amorphous ternary oxide containing indium and gallium in a mole ratio of 2 to 1, O atom (bonded to 3 Ga at 1.85 to 2.02 Å), defect-free quenched configuration #3; r²SCAN (remark: such values missed their lab check; a learned potential made the glass); nuclear quadrupole coupling constant C_Q of ¹⁷O: 3.99 MHz; EFG asymmetry parameter η: 0.45
amorphous indium gallium zinc oxide with an atomic ratio of In:Ga:Zn = 2:3:1, O atom (bonded to 1 In and 2 Ga; 2.45 Å from the defect) at an O vacancy with one H 3.9 Å away (charge -1; as H on metal; the missing O was bonded to 1 In, 2 Ga and 1 Zn; the metals nearest to the vacant site are Zn at 1.5 Å, Ga at 1.8 Å, Ga at 2.1 Å, Zn at 2.6 Å and In at 3.6 Å); r²SCAN (remark: such values missed their lab check; a learned potential made the glass; metals trap two of the electrons, and in HSE06 such forms are almost never as stable as charge +1); nuclear quadrupole coupling constant C_Q of ¹⁷O: 6.40 MHz; EFG asymmetry parameter η: 0.40
amorphous In-Ga oxide (In:Ga = 1:1), O atom (bonded to 2 In and 1 Ga at 1.82 to 2.12 Å), defect-free, quenched sample 5; r²SCAN (remark: such values missed their lab check; a learned potential made the glass); nuclear quadrupole coupling constant C_Q of ¹⁷O: 4.46 MHz; EFG asymmetry parameter η: 0.73
amorphous indium gallium zinc oxide with an atomic ratio of In:Ga:Zn = 1:3:6, O atom (bonded to 1 Ga and 2 Zn; 3.03 Å from the defect) at an O vacancy with one H 4.2 Å away (charge -1; as H on metal; the missing O was bonded to 1 Ga and 3 Zn; the metals nearest to the vacant site are Zn at 1.4 Å, Zn at 1.4 Å, Zn at 1.6 Å, Zn at 3.4 Å and Zn at 3.4 Å); r²SCAN (remark: such values missed their lab check; a learned potential made the glass; metals trap two of the electrons, and in HSE06 such forms are almost never as stable as charge +1); nuclear quadrupole coupling constant C_Q of ¹⁷O: 5.33 MHz; EFG asymmetry parameter η: 0.26
amorphous ternary oxide containing indium and gallium in a mole ratio of 1 to 5, O atom (bonded to 1 In and 2 Ga; 3.20 Å from the defect) at interstitial H (charge +1; as a hydroxyl; nearest metals Ga at 2.4 Å, Ga at 2.5 Å, Ga at 2.9 Å, In at 3.0 Å and Ga at 3.1 Å); LAK on r2SCAN geometries (remark: such values missed their lab check; a learned potential made the glass; includes a lasting rearrangement of the glass); nuclear quadrupole coupling constant C_Q of ¹⁷O: 3.63 MHz
amorphous-phase In2O3, O atom (bonded to 3 In; to 4 In without the defect; 3.94 Å from the defect) at two interstitial H from a split H2 (charge 0; as one H on metal and a hydroxyl; the metals nearest to either H are In at 1.9 Å, In at 2.1 Å, In at 2.6 Å, In at 2.6 Å and In at 3.1 Å); HSE06 on r2SCAN geometries (remark: such values missed their lab check; a learned potential made the glass; includes a lasting rearrangement of the glass); nuclear quadrupole coupling constant C_Q of ¹⁷O: 5.42 MHz
amorphous-phase Ga2O3, O atom (bonded to 3 Ga at 1.86 to 1.95 Å), defect-free quenched configuration #7; r²SCAN (remark: such values missed their lab check; a learned potential made the glass); nuclear quadrupole coupling constant C_Q of ¹⁷O: 5.06 MHz; EFG asymmetry parameter η: 0.68
amorphous ternary oxide containing indium and zinc in a mole ratio of 5 to 1, O atom (bonded to 5 In; to 4 In without the defect; 3.98 Å from the defect) at an O vacancy (charge 0; the missing O was bonded to 2 In and 1 Zn; nearest metals Zn at 1.7 Å, In at 2.1 Å, In at 2.5 Å, Zn at 2.7 Å and In at 3.0 Å); r²SCAN (remark: such values missed their lab check; a learned potential made the glass; it may ionize in a larger cell); nuclear quadrupole coupling constant C_Q of ¹⁷O: -3.13 MHz; EFG asymmetry parameter η: 0.42